Relaxed structures from a DFT study of O3 adsorbed on GaAs(100)-(2×2), ending in As-S pairs

They can include metastable forms and reference structures, such as a clean host or a free molecule. Learned potentials proposed many of the starting structures, and made any amorphous part.

A slab (As36Ga32H4O3S4), relaxed in r2SCAN+rVV10 with the first 36 atoms held:
79
Lattice="11.2952 0 0 0 11.2952 0 0 0 30" pbc="T T F"
H 3.928 4 5
H 10.191 4.471 5
H 9.575 9.648 5
H 4.544 10.119 5
As 6.583 0.917 6.046
As 1.889 1.906 6.046
As 0.935 6.565 6.046
As 7.536 7.554 6.046
As 3.643 3.648 6.442
As 10.476 4.823 6.442
As 9.291 9.296 6.442
As 4.828 10.471 6.442
Ga 2.82 0.202 7.57
Ga 5.652 2.622 7.57
Ga 0.201 2.829 7.589
Ga 2.623 5.642 7.589
Ga 8.467 5.849 7.57
Ga 0.004 8.27 7.57
Ga 5.848 8.477 7.589
Ga 8.271 11.29 7.589
As 9.883 1.412 8.9
As 7.059 4.236 8.859
As 4.236 7.059 8.9
As 1.412 9.883 8.859
As 4.236 1.412 9.121
As 9.883 7.059 9.121
As 1.412 4.236 9.159
As 7.059 9.883 9.159
Ga 0 0 10.432
Ga 5.648 0 10.432
Ga 2.824 2.824 10.432
Ga 8.471 2.824 10.432
Ga 0 5.648 10.432
Ga 5.648 5.648 10.432
Ga 2.824 8.471 10.432
Ga 8.471 8.471 10.432
As 1.458 1.358 11.832
As 7.012 1.468 11.844
As 4.3 4.18 11.847
As 9.822 4.291 11.846
As 7.105 7.008 11.832
As 1.366 7.114 11.85
As 4.172 9.939 11.847
As 9.94 9.834 11.856
Ga 8.483 0.02 13.101
Ga 11.283 2.816 13.082
Ga 2.845 5.648 13.094
Ga 5.63 8.461 13.08
Ga 5.669 2.835 13.425
Ga 8.462 5.659 13.413
Ga 0.013 8.486 13.439
Ga 2.784 11.276 13.416
As 9.914 1.401 14.439
As 1.423 4.22 14.402
As 4.246 7.052 14.434
As 7.083 9.847 14.4
As 4.203 1.418 14.891
As 7.056 4.275 14.92
As 9.878 7.065 14.919
As 1.401 9.893 14.959
Ga 8.729 2.789 16.005
Ga 0.254 5.554 16.038
Ga 5.67 11.006 15.96
Ga 2.587 2.935 16.094
Ga 5.534 5.881 16.108
Ga 2.905 8.215 16.061
Ga 8.292 8.633 16.125
Ga 11.123 0.186 16.155
As 7.433 1.01 17.232
S 10.473 3.731 17.274
S 3.688 4.776 17.25
S 4.752 9.297 17.274
S 9.334 10.412 17.279
As 0.792 2.034 17.612
As 2.035 6.421 17.581
As 6.452 7.683 17.603
O 6.135 2.139 18.076
O 7.767 0.958 19.02
O 6.95 2.17 19.263

A slab (As36Ga32H4O3S4), relaxed in r2SCAN+rVV10 with the first 36 atoms held:
79
Lattice="11.2952 0 0 0 11.2952 0 0 0 30" pbc="T T F"
H 3.928 4 5
H 10.191 4.471 5
H 9.575 9.648 5
H 4.544 10.119 5
As 6.583 0.917 6.046
As 1.889 1.906 6.046
As 0.935 6.565 6.046
As 7.536 7.554 6.046
As 3.643 3.648 6.442
As 10.476 4.823 6.442
As 9.291 9.296 6.442
As 4.828 10.471 6.442
Ga 2.82 0.202 7.57
Ga 5.652 2.622 7.57
Ga 0.201 2.829 7.589
Ga 2.623 5.642 7.589
Ga 8.467 5.849 7.57
Ga 0.004 8.27 7.57
Ga 5.848 8.477 7.589
Ga 8.271 11.29 7.589
As 9.883 1.412 8.9
As 7.059 4.236 8.859
As 4.236 7.059 8.9
As 1.412 9.883 8.859
As 4.236 1.412 9.121
As 9.883 7.059 9.121
As 1.412 4.236 9.159
As 7.059 9.883 9.159
Ga 0 0 10.432
Ga 5.648 0 10.432
Ga 2.824 2.824 10.432
Ga 8.471 2.824 10.432
Ga 0 5.648 10.432
Ga 5.648 5.648 10.432
Ga 2.824 8.471 10.432
Ga 8.471 8.471 10.432
As 1.46 1.361 11.839
As 4.304 4.177 11.843
As 9.8 4.316 11.838
As 7.113 7.002 11.849
As 1.385 7.103 11.841
As 9.924 9.834 11.838
As 7.017 1.444 11.852
As 4.189 9.931 11.852
Ga 11.263 2.84 13.048
Ga 2.876 5.658 13.103
Ga 5.647 8.458 13.101
Ga 8.464 11.265 13.132
Ga 5.685 2.842 13.418
Ga 0.002 8.476 13.37
Ga 2.816 11.278 13.412
Ga 8.412 5.612 13.462
As 9.86 1.453 14.392
As 1.419 4.229 14.373
As 4.245 7.091 14.463
As 7.069 9.812 14.505
As 4.244 1.404 14.892
As 9.932 7.046 14.885
As 1.337 9.916 14.871
As 6.981 4.261 14.962
Ga 11.203 0.321 16.018
Ga 8.553 2.652 16.022
Ga 2.569 2.898 16.022
Ga 0.227 5.5 16.043
Ga 2.829 8.289 15.997
Ga 8.539 8.698 16.091
Ga 5.914 11.228 16.084
Ga 5.378 5.949 16.263
O 7.161 6.418 16.899
S 10.434 3.704 17.216
S 3.595 4.68 17.245
S 9.454 10.584 17.241
S 4.363 9.624 17.274
As 7.72 0.848 17.577
As 0.792 2.059 17.556
As 2.041 6.417 17.576
O 7.777 8.499 17.808
O 7.001 7.323 18.037
As 4.936 7.654 18.271

A slab (As36Ga32H4O3S4), relaxed in r2SCAN+rVV10 with the first 36 atoms held:
79
Lattice="11.2952 0 0 0 11.2952 0 0 0 30" pbc="T T F"
H 3.928 4 5
H 10.191 4.471 5
H 9.575 9.648 5
H 4.544 10.119 5
As 6.583 0.917 6.046
As 1.889 1.906 6.046
As 0.935 6.565 6.046
As 7.536 7.554 6.046
As 3.643 3.648 6.442
As 10.476 4.823 6.442
As 9.291 9.296 6.442
As 4.828 10.471 6.442
Ga 2.82 0.202 7.57
Ga 5.652 2.622 7.57
Ga 0.201 2.829 7.589
Ga 2.623 5.642 7.589
Ga 8.467 5.849 7.57
Ga 0.004 8.27 7.57
Ga 5.848 8.477 7.589
Ga 8.271 11.29 7.589
As 9.883 1.412 8.9
As 7.059 4.236 8.859
As 4.236 7.059 8.9
As 1.412 9.883 8.859
As 4.236 1.412 9.121
As 9.883 7.059 9.121
As 1.412 4.236 9.159
As 7.059 9.883 9.159
Ga 0 0 10.432
Ga 5.648 0 10.432
Ga 2.824 2.824 10.432
Ga 8.471 2.824 10.432
Ga 0 5.648 10.432
Ga 5.648 5.648 10.432
Ga 2.824 8.471 10.432
Ga 8.471 8.471 10.432
As 1.466 1.347 11.827
As 4.332 4.147 11.848
As 9.804 4.307 11.839
As 1.372 7.11 11.825
As 4.196 9.931 11.849
As 6.997 1.479 11.856
As 7.105 7.013 11.855
As 9.897 9.856 11.858
Ga 11.27 2.821 13.035
Ga 2.869 5.636 13.035
Ga 8.455 0.049 13.139
Ga 5.655 8.477 13.12
Ga 2.869 0.027 13.411
Ga 8.418 5.621 13.439
Ga 0.009 8.496 13.36
Ga 5.627 2.765 13.507
As 1.434 4.218 14.329
As 9.901 1.453 14.43
As 4.241 7.038 14.409
As 7.046 9.902 14.519
As 1.415 9.887 14.832
As 9.944 7.022 14.876
As 4.289 1.277 14.996
As 7.073 4.21 14.998
Ga 2.634 2.865 15.926
Ga 0.015 0.282 16.003
Ga 0.283 5.495 16
Ga 2.765 8.141 15.954
Ga 8.655 8.832 15.954
Ga 5.422 5.773 16.084
Ga 8.76 2.694 16.166
Ga 5.902 10.677 16.521
S 3.621 4.7 17.2
S 10.585 3.754 17.261
S 9.68 10.472 17.258
O 6.532 0.87 17.376
O 7.323 8.352 17.413
S 4.295 9.188 17.389
As 0.909 2.054 17.524
As 1.993 6.374 17.53
O 7.05 9.72 17.852
As 8.179 1.046 17.968
As 5.77 7.457 17.98

A slab (As36Ga32H4O3S4), relaxed in r2SCAN+rVV10 with the first 36 atoms held:
79
Lattice="11.2952 0 0 0 11.2952 0 0 0 30" pbc="T T F"
H 3.928 4 5
H 10.191 4.471 5
H 9.575 9.648 5
H 4.544 10.119 5
As 6.583 0.917 6.046
As 1.889 1.906 6.046
As 0.935 6.565 6.046
As 7.536 7.554 6.046
As 3.643 3.648 6.442
As 10.476 4.823 6.442
As 9.291 9.296 6.442
As 4.828 10.471 6.442
Ga 2.82 0.202 7.57
Ga 5.652 2.622 7.57
Ga 0.201 2.829 7.589
Ga 2.623 5.642 7.589
Ga 8.467 5.849 7.57
Ga 0.004 8.27 7.57
Ga 5.848 8.477 7.589
Ga 8.271 11.29 7.589
As 9.883 1.412 8.9
As 7.059 4.236 8.859
As 4.236 7.059 8.9
As 1.412 9.883 8.859
As 4.236 1.412 9.121
As 9.883 7.059 9.121
As 1.412 4.236 9.159
As 7.059 9.883 9.159
Ga 0 0 10.432
Ga 5.648 0 10.432
Ga 2.824 2.824 10.432
Ga 8.471 2.824 10.432
Ga 0 5.648 10.432
Ga 5.648 5.648 10.432
Ga 2.824 8.471 10.432
Ga 8.471 8.471 10.432
As 1.4 1.439 11.82
As 1.385 7.116 11.845
As 9.947 9.843 11.839
As 4.248 9.878 11.813
As 7.028 1.429 11.852
As 4.263 4.192 11.859
As 9.809 4.286 11.856
As 7.093 6.997 11.866
Ga 2.832 5.667 13.148
Ga 8.515 11.288 13.141
Ga 2.904 0.079 13.161
Ga 11.254 2.877 13.184
Ga 5.668 8.456 13.188
Ga 5.527 2.693 13.371
Ga 8.343 5.517 13.448
Ga 0.076 8.551 13.397
O 4.208 1.317 13.962
As 9.879 1.426 14.485
As 1.348 4.352 14.496
As 4.238 7.06 14.508
As 7.146 9.85 14.49
As 9.86 7.048 14.753
As 1.563 10.062 14.829
As 6.909 4.057 15.016
As 4.003 1.188 15.814
Ga 0.113 5.721 16.043
Ga 8.395 8.48 16.029
Ga 0.043 0.339 16.071
O 3.944 2.882 16.095
Ga 2.958 8.394 16.054
O 5.668 1.127 16.226
Ga 8.548 2.466 16.223
Ga 5.484 5.838 16.175
Ga 2.313 3.554 16.558
Ga 6.463 10.827 16.587
S 10.277 3.853 17.239
S 9.785 10.185 17.198
S 4.965 9.182 17.416
S 3.406 5.321 17.627
As 1.72 6.906 17.605
As 6.635 7.544 17.62
As 0.587 2.23 17.749
As 8.272 0.494 17.916
